First-principles data

Formula & System & Method & Remark & Segregation energy from a substitutional site in bulk CoSi2 (negative if bound) (most stable site) [eV] \\
\hline
Ti-for-Si substitution at the Σ9 (221)[1-10] symmetric tilt grain boundary in CaF2-structured CoSi2 & one solute atom per 1.27 nm² & RPBE & not checked against measurements; the solute relaxes over 1 Å off that site & -1.22 \\